Calculated properties

| Compound | Symmetry | Case | Method | Remark | Result |
|---|---|---|---|---|---|
| RuPt | Pmmn | - | HISS | - | near-Fermi-level density of states (DOS, window half-width ≈ 0.2 eV) 0.647 states/eV per atom; avg. Fermi velocity vF 6.494 10⁵ m/s |
| C15 V2Ta | Fd-3m, #227 | +0.8% biaxial strain in the (111) plane | r²SCAN | without LO-TO splitting | ω_max(Γ) 356 1/cm |
| BiCaS3 | C2/m, #12 | - | r²SCAN | - | mean atomic volume 27 Å³/atom |
| AlZnMoTi | Pmmm, #47 | - | LDA | - | near-Fermi-level density of states (DOS, window half-width ≈ 0.2 eV) 0.525 states/eV per atom; avg. Fermi velocity vF 4.121 10⁵ m/s |
| ZnCdMg2S4 | R3m, #160 | - | PET-OMAD-S (machine-learned potential) | without LO-TO splitting | ω_max(Γ) 360 1/cm |
| V2TiC2 | C2/m, #12 | - | r²SCAN | - | near-Fermi-level density of states (DOS, window half-width ≈ 0.4 eV) 0.417 states/eV per atom; max. Γ phonon freq. (computed cell) 714.0 1/cm |
| GaNaFr2F6 | Fm-3m, #225 | - | LDA+SOC | - | bulk modulus B0 50 GPa |
| Zn2FePd3 | P4/mmm, #123 | - | r²SCAN | - | formation energy -0.4 eV per atom |
| Be4KAs3 | P4/mmm, #123 | - | GGA-PBEsol | - | c13 20.23 GPa; c33 72.01 GPa; c44 22.80 GPa; ν_VRH 0.235; isotropic aggregate VP 4.955 km/s; transverse sound velocity vt of the polycrystalline aggregate 2.917 km/s |
| AlGa2Cu3 | P4/mmm, #123 | - | MACE-MPA-0 (machine-learned potential) | - | formation energy -0.1 eV per atom |
| GaAu3Ba2 | Pmm2, #25 | - | HSE | - | near-Fermi-level density of states (DOS, window half-width ≈ 0.2 eV) 0.474 states/eV per atom; G_VRH 17.32 GPa; Young's modulus (Voigt–Reuss–Hill average) 45.99 GPa; ν_VRH 0.328; isotropic aggregate VP 2.732 km/s; transverse sound velocity vt of the polycrystalline aggregate 1.383 km/s |
| TiSi2C3 | P3m1, #156 | - | PET-OMat-S (machine-learned potential) | - | formation energy -0.1 eV per atom |
| AgCuNiSnTe4 | I-4 | - | r²SCAN | without LO-TO splitting | ω_max(Γ) 215 1/cm |
| CdLi2SiS3Te | Cm, #8 | - | MS1 | - | calculated bandgap 2.2 eV |
| CuTaTi | P4/nmm, #129 | at 6 GPa | r²SCAN | - | unit cell dimension a 3.170 Å; lattice parameter c 8.918 Å; theoretical density 10.84 g/cc; mean nearest-neighbour distance 2.651 Å; shortest bond length from Cu to its first coordination sphere 2.562 Å; maximum distance from Cu to its first-shell neighbors 2.630 Å |
| SnCa2Se2S | Imm2, #44 | +0.75% biaxial strain in the (001) plane | TPSSh | - | calculated bandgap 1.8 eV |
| RhRbTe2 | R3m, #160 | - | rev-vdW-DF2 | - | CBM effective mass 0.22 m_e |
| C5Si3 | Cm, #8 | - | r²SCAN | - | theoretical density 3.261 g/cc; mean nearest-neighbour distance 1.731 Å; unit cell dimension a 9.783 Å; b-axis lattice constant 2.959 Å; lattice parameter c 5.151 Å; ∠(a, c) of the conventional cell 99.64 deg |
| IO2F | Cc | - | LDA | - | calculated bandgap 2.4 eV |
| Mg5SSeTe3 | R3m, #160 | +0.8% uniaxial strain along [0001] | r²SCAN | without LO-TO splitting | ω_max(Γ) 368 1/cm |
| PdLaBa2O6 | Fm-3m, #225 | - | r²SCAN | - | formation energy -2.3 eV per atom |
| GaAlSc2 | P4/mmm, #123 | on the lattice of Sc2ZnGa | GGA-PBEsol | - | ρλ figure of merit for basal-plane transport 19.96 10⁻¹⁶ Ω m²; ρ0λ along c 19.70 10⁻¹⁶ Ω m² |
| wurtzite aluminium nitride | P6_3mc, #186 | -3.6% biaxial strain in the (10-10) plane | r²SCAN | - | E_strain 37.98 meV atom⁻¹; avg. in-plane stress (+ = tension) -16.38 GPa |
| CdScRbBr6 | P312, #149 | - | GGA-PBEsol | - | mean atomic volume 36 Å³/atom |